r2SCAN run on SnScAgS3 [Pnma, no. 62] finished: average QTAIM charge of Ag = 0.35 e, average QTAIM charge of Sc = 1.86 e, average QTAIM charge of Sn = 1.01 e, average QTAIM charge of S = -1.07 e
r2SCAN run on Ca2CuGa6 [P-3m1] finished: average QTAIM charge of Ca = 1.33 e, average QTAIM charge of Cu = -0.42 e, average QTAIM charge of Ga = -0.37 e
r2SCAN+rVV10 run on AgIO3 [Pbca, no. 61] finished: average QTAIM charge of Ag = 0.70 e, average QTAIM charge of I = 2.68 e, average QTAIM charge of O = -1.13 e
r2SCAN run on Ca2ScHfP4 [P2/m] finished: average QTAIM charge of Ca = 1.43 e, average QTAIM charge of Sc = 1.72 e, average QTAIM charge of Hf = 1.97 e, average QTAIM charge of P = -1.63 e
r2SCAN run on NiLaPO [P4/nmm, no. 129] finished: average QTAIM charge of La = 2.00 e, average QTAIM charge of Ni = 0.10 e, average QTAIM charge of P = -0.76 e, average QTAIM charge of O = -1.34 e
r2SCAN run on NiMg2La [Cmcm, no. 63] finished: average QTAIM charge of La = 1.01 e, average QTAIM charge of Mg = 0.98 e, average QTAIM charge of Ni = -2.89 e
r2SCAN run on β-Ga2Se3 [Cc, no. 9] finished: average QTAIM charge of Ga = 1.06 e, average QTAIM charge of Se = -0.71 e
r2SCAN+U run on FeLi2GeO4 [Pmn2_1, no. 31] finished: average QTAIM charge of Li = 0.89 e, average QTAIM charge of Fe = 1.41 e, average QTAIM charge of Ge = 2.42 e, average QTAIM charge of O = -1.40 e